First-principles data

Q: What does r²SCAN+U give for Sr4MnO5 (P-1)?
A: The density ρ is 4.71 g/cm3 and the ΔE vs. competing phases is 112 meV atom⁻¹.

Task: estimate the r²SCAN result for Au3 Ga1 (P63/mmc).
Answer: density ρ 15.91 g/cm3, ΔE vs. competing phases 81 meV atom⁻¹, E_coh 3.31 eV per atom and D(EF) 0.34 per eV per atom

Task: estimate the r²SCAN result for LiAgO (I4/mmm).
Answer: density ρ 5.49 g/cm3, ΔE vs. competing phases -6 meV atom⁻¹ and E_coh 3.55 eV per atom

Q: What does r²SCAN give for C2 Mn1 N2 Ni1 (R-3m)?
A: The density ρ is 3.84 g/cm3, the ΔE vs. competing phases is 358 meV atom⁻¹, the E_coh is 5.30 eV per atom and the D(EF) is 0.28 per eV per atom.